First-principles data

Compound & System & Functional & Remark & Activation energy E$_a$, referenced to the adsorbed state [eV] & Energy of the transition state relative to the isolated reactants [eV] & Overall barrier including desorption (largest rise from any state to a later one) [eV] \\
\hline
silanol-terminated alpha-cristobalite SiO$_2$ (101) surface, 4.9 OH nm⁻², all single silanols & etch step (*O)3Si(OH) + HCl(g) + H2O(g) → (*O)3SiCl + H2O(g) + H2O(g) (HCl replacing OH, with H2O as the proton's relay), cell area 1.63 nm² & ωB97M-V//r²SCAN+rVV10 & r2SCAN+rVV10 missed its lab check on barriers; a higher saddle may lie on the way; the saddle covers only a later part of the step & 1.16 & 0.08 & 1.27 \\